First-principles data

Compound	Symmetry	Case	Method	Remark	Result
Ta-covered TaSi2(10-12) surface with Si termination (atomic Ta adlayer)	-	A = 1.53 nm²	r2SCAN+rVV10//rev-vdW-DF2	not checked against measurements; at best metastable in rev-vdW-DF2; lies above a mixture of thinner and denser layers in rev-vdW-DF2; may be far too high, as forms that rebuild the surface were set aside	adsorbate formation energy averaged over the layer, 7.9 nm⁻², taking Ta(s) as the zero of energy for Ta 0.54 eV
Ge(111), with one F on each top Ge atom	-	etch step (*Ge)3GeF + HF(g) → (*Ge)2GeF2 + *GeH (HF breaking the Ge-Ge back bond), 1.25 nm² cell	HSE06-D3(BJ)//r2SCAN+rVV10	r2SCAN+rVV10 missed its lab check on barriers; a structure isn't fully relaxed	transition-state energy relative to the separated reactants 1.79 eV
amorphous 1:1:2 indium-gallium-zinc oxide	-	Ga atom (neighbours O at 1.77, 1.78 and 1.83 Å; nearest metal Ga at 2.90 Å; 2.96 Å from the defect) at an O vacancy (charge +2; the missing O was bonded to 1 In, 1 Ga and 2 Zn; nearest metals Zn at 2.4 Å, In at 2.5 Å, Zn at 2.7 Å, Zn at 2.9 Å and Ga at 3.0 Å)	r2SCAN	not checked against measurements; a learned potential made the glass; includes a lasting rearrangement of the glass; without the cell's charged background, about 0.2 eV higher per unit of positive charge; with the core hole its sign may differ	Ga 1s XPS binding energy shift (initial-state approximation) referenced to the mean of all Ga sites in the defect-free film 1.08 eV; defect-induced initial-state shift in the Ga 1s binding energy of the same atom 1.07 eV
amorphous SiO2 with 4.1 OH per nm²	-	reaction O-H* + (O)2MoCl3* → (O)3MoCl2* + HCl (later ligand exchange; following O-H* + MoCl5 → O-MoCl4* + HCl and then O-H* + O-MoCl4* → (O)2MoCl3* + HCl; the grafted Mo is bonded to two O of the surface), 1.45 nm² cell	transition-state theory on RPBE//r2SCAN+rVV10	r2SCAN+rVV10 missed its lab check on barriers; one patch of a glass that a learned potential made; the products lie above the transition state	log10 k (k in s⁻¹) at 100 °C 0.6; log10 k (k in s⁻¹) at 200 °C 2.9; log10 k (k in s⁻¹) at 300 °C 4.4; log10 k (k in s⁻¹) at 400 °C 5.5
O vacancy decorated with 2 H atoms near the amorphous HfO2/amorphous InGa3Zn2O8 interface	-	in the amorphous HfO2, 0.2 Å away from interface 1	r2SCAN	one site in one model; the passivant doesn't stay bonded at the defect; this method missed its lab check	r(O-H) at charge +4 1.003 Å; harmonic O-H stretch wavenumber, charge state +4 2893 cm-1; anharmonic ν(O-H), q = +4 2401 cm-1; harmonic O–D stretching frequency, charge state +4 2106 cm-1; anharmonic O-D stretch wavenumber at charge state +4 1854 cm-1
CH3NH2* → CH2NH2* + H* on N/Ti-terminated TiN(100)	-	-	rev-vdW-DF2	this method missed its lab check	forward activation barrier from the adsorbed reactant 1.57 eV; energy of the activated complex relative to the reactant in the gas phase 0.55 eV
an O vacancy holding one H in amorphous In-Ga-Zn oxide (In:Ga:Zn = 2:3:1)	-	charge -1, with H bonded to Ga at 1.59 Å, In at 1.86 Å, and 2.64 Å from the nearest O	r2SCAN	a learned potential made the glass; this method's wavenumbers just missed their lab check	frequency of the highest harmonic H mode 2078 cm-1; Bader charge of the hydrogen atom -0.47 e
the reaction WOF3* → WF3* + O* on W(110)	-	-	r2SCAN+rVV10//rev-vdW-DF2	the same calculation in rev-vdW-DF2 missed its lab check; the barrier may be too low, as DFT didn't follow the whole path	forward activation barrier from the adsorbed reactant 0.66 eV
wurtzite AlN	P63mc	interstitial Ni, neutral	r2SCAN	-	on-site IFC of Ni (softest axis) 11.4 eV/Å²; intermediate principal on-site spring constant k_mid of nickel 16.4 eV/Å²; on-site force constant of Ni along the stiffest direction 16.4 eV/Å²
low-density amorphous InGaZnO4 (5.24 g/cm³)	-	O atom (bonded to 1 In and 2 Ga; 3.81 Å from the defect) at interstitial H (charge -1; as a hydroxyl; nearest metals Zn at 2.7 Å, In at 2.7 Å, Ga at 3.0 Å, Ga at 3.1 Å and In at 3.2 Å)	r2SCAN	such values missed their lab check; a learned potential made the glass; metals trap two of the electrons, and in HSE06 such forms are almost never as stable as charge +1; includes a lasting rearrangement of the glass	¹⁷O QCC (C_Q) 5.71 MHz; EFG asymmetry parameter η 0.20
w-AlN:Y with Y at 33.3% of cation sites	-	(0001) film, +3% epitaxial strain, one Al32Y16N48 SQS supercell	r2SCAN+rVV10	not checked against measurements	basal-plane static dielectric constant at fixed strain 11.14; ε_33^S (static) 15.01
Pt7Zn12	Pbam	-	RPBE//rev-vdW-DF2	not checked against measurements	heat of formation -0.48 eV per atom